Computed values

r²SCAN predicts that trigonal Ag<sub>2</sub>S<sub>6</sub>Sc<sub>2</sub>Ti (P-31m) has an electron density of states mass of 1.8 m_e, an effective density of conduction states at 300 K of 6e+19 per cm³, a distance to the next conduction band of 0.29 eV, a hole mass of 0.43 m_e, a hole density of states mass of 0.85 m_e and an effective density of valence states at 300 K of 2e+19 per cm³.
r2SCAN+rVV10 gives monoclinic C<sub>6</sub>H<sub>4</sub>N<sub>2</sub>O<sub>7</sub> (P2<sub>1</sub>) an electron density of states mass of 12 m_e, an effective density of conduction states at 300 K of 1e+21 per cm³, a distance to the next conduction band of 0.00 eV, a hole mass of 7.3 m_e, a hole density of states mass of 11 m_e and an effective density of valence states at 300 K of 9.4e+20 per cm³.
r2SCAN+rVV10 gives monoclinic C<sub>2</sub>H<sub>2</sub>KN<sub>9</sub> (P2<sub>1</sub>/c) an electron density of states mass of 21 m_e, an effective density of conduction states at 300 K of 2.4e+21 per cm³, a distance to the next conduction band of 0.00 eV, a hole mass of 4.7 m_e, a hole density of states mass of 7.1 m_e and an effective density of valence states at 300 K of 4.7e+20 per cm³.
r²SCAN predicts that hexagonal NiSe has an electron density of states mass of 1.8 m_e, an effective density of conduction states at 300 K of 6.2e+19 per cm³, a distance to the next conduction band of its spin of 0.43 eV, a hole mass of 0.51 m_e, a hole density of states mass of 3.3 m_e and an effective density of valence states at 300 K of 1.5e+20 per cm³.
r²SCAN gives monoclinic LiO<sub>4</sub>RbW (Cc) an electron density of states mass of 0.69 m_e, an effective density of conduction states at 300 K of 1.4e+19 per cm³, a distance to the next conduction band of 0.28 eV, a hole mass of 8.5 m_e, a hole density of states mass of 11 m_e and an effective density of valence states at 300 K of 8.6e+20 per cm³.
r²SCAN predicts that monoclinic CaLaMgNbO<sub>6</sub> (Cm) has an electron density of states mass of 5.3 m_e, an effective density of conduction states at 300 K of 3.1e+20 per cm³, a distance to the next conduction band of 0.13 eV, a hole mass of 3.3 m_e, a hole density of states mass of 9.5 m_e and an effective density of valence states at 300 K of 7.3e+20 per cm³.
r2SCAN+U gives cubic Ag<sub>3</sub>Co<sub>4</sub>O<sub>12</sub>Y (Im-3) an electron density of states mass of 5.5 m_e, an effective density of conduction states at 300 K of 3.2e+20 per cm³, a distance to the next conduction band of 0.00 eV, a hole mass of 11 m_e, a hole density of states mass of 20 m_e and an effective density of valence states at 300 K of 2.3e+21 per cm³.
r2SCAN+rVV10 gives hexagonal PbTe (P6<sub>3</sub>/mmc) an electron density of states mass of 4.7 m_e, an effective density of conduction states at 300 K of 2.5e+20 per cm³, a distance to the next conduction band of 0.00 eV, a hole mass of 0.27 m_e, a hole density of states mass of 0.76 m_e and an effective density of valence states at 300 K of 1.6e+19 per cm³. In experiments on PbTe (halite, Fm-3m), the hole mass is 0.14 m_e (density-of-states).
r²SCAN predicts that orthorhombic Cl<sub>2</sub>CuF<sub>2</sub>Rb<sub>2</sub> (Immm) has an electron density of states mass of 6.3 m_e, an effective density of conduction states at 300 K of 3.9e+20 per cm³, a distance to the next conduction band of its spin of 3.97 eV, a hole mass of 2.4 m_e, a hole density of states mass of 5.2 m_e and an effective density of valence states at 300 K of 3e+20 per cm³.
r2SCAN+rVV10 predicts that tetragonal BrF<sub>2</sub>ISr<sub>2</sub> (P4mm) has an electron density of states mass of 0.56 m_e, an effective density of conduction states at 300 K of 1e+19 per cm³, a distance to the next conduction band of 0.06 eV, a hole mass of 1.7 m_e, a hole density of states mass of 7.9 m_e and an effective density of valence states at 300 K of 5.6e+20 per cm³.
r²SCAN gives monoclinic La<sub>2</sub>NpO<sub>6</sub> (C2/m) an electron density of states mass of 9.1 m_e, an effective density of conduction states at 300 K of 6.9e+20 per cm³, a distance to the next conduction band of its spin of 0.25 eV, a distance to the conduction bottom of the other spin of 0.45 eV, a hole mass of 2.8 m_e and a hole density of states mass of 4.3 m_e.
r2SCAN+rVV10 predicts that K2Ag2SrCl6 (C2/m) has an electron density of states mass of 0.50 m_e, an effective density of conduction states at 300 K of 8.9e+18 per cm³, a distance to the next conduction band of 1.77 eV, a hole mass of 2.8 m_e, a hole density of states mass of 3.3 m_e and an effective density of valence states at 300 K of 1.5e+20 per cm³.
r2SCAN+rVV10 gives triclinic CrH<sub>16</sub>C<sub>8</sub>O<sub>2</sub>Br<sub>2</sub> (P-1) an electron density of states mass of 8.9 m_e, an effective density of conduction states at 300 K of 6.7e+20 per cm³, a distance to the next conduction band of its spin of 1.60 eV, a hole mass of 8.2 m_e, a hole density of states mass of 11 m_e and an effective density of valence states at 300 K of 9e+20 per cm³.
r2SCAN+U+rVV10 predicts that Rb2HgFeBr6 (C2/m) has an electron density of states mass of 0.40 m_e, an effective density of conduction states at 300 K of 6.3e+18 per cm³, a distance to the next conduction band of its spin of 1.04 eV, a hole mass of 1.1 m_e, a hole density of states mass of 2.2 m_e and an effective density of valence states at 300 K of 8.3e+19 per cm³.
r²SCAN predicts that monoclinic C<sub>2</sub>KLaO<sub>6</sub> (C2/c) has an electron density of states mass of 6.0 m_e, an effective density of conduction states at 300 K of 3.7e+20 per cm³, a distance to the next conduction band of 0.08 eV, a hole mass of 5.3 m_e, a hole density of states mass of 5.5 m_e and an effective density of valence states at 300 K of 3.2e+20 per cm³.
r2SCAN+rVV10 gives triclinic C<sub>12</sub>H<sub>12</sub>Dy<sub>2</sub>N<sub>2</sub>O<sub>16</sub> (P-1) an electron density of states mass of 13 m_e, an effective density of conduction states at 300 K of 1.2e+21 per cm³, a distance to the next conduction band of 0.21 eV, a hole mass of 7.3 m_e, a hole density of states mass of 7.4 m_e and an effective density of valence states at 300 K of 5e+20 per cm³.